Formula & System & Method & Remark & Result \\
\hline
interstitial H near the interface of HfO2/SiO2 on Si0.75Ge0.25(001) strained to Si & 0.3 Å into the amorphous SiO2 from interface 4, the lower (001) face of Si0.75Ge0.25 against SiO2, bonded to 1 O at charge +1, bonded to 1 Si at charge -1 & HSE & one site in one model; one charge is only metastable; its rebonding leaves an atom further out short of a bond; its depth differs with its charge; this method missed its lab check; includes rebonding & defect transition level above the valence band of Si0.75Ge0.25 for charge 0 → +1, without lattice relaxation after the transition 0.01 eV; E_rel (q: 0 → +1, after the vertical transition) 0.99 eV; 1D configuration coordinate offset ΔQ, charge states +1/0 8.4 amu^½ Å \\
a Si vacancy near the interface of pseudomorphic Si on Si0.75Ge0.25(001) & 7.4 Å into the Si from interface 1, at a site bonded to 4 Si & HSE & one site in one model; this method missed its lab check & defect transition level above the valence band of Si0.75Ge0.25 for charge 0 → -1, without lattice relaxation after the transition 0.73 eV; E_rel (q: 0 → -1, after the vertical transition) 0.20 eV; defect transition level above the valence band of Si0.75Ge0.25 for charge -1 → 0, without lattice relaxation after the transition 0.38 eV; E_rel (q: -1 → 0, after the vertical transition) 0.15 eV; 1D configuration coordinate offset ΔQ, charge states 0/-1 3.4 amu^½ Å \\